Simulation summary

[LDA] ZnSnGePAs in No. 1, +1% equibiaxial strain in (001): volume = 21 Å³ per atom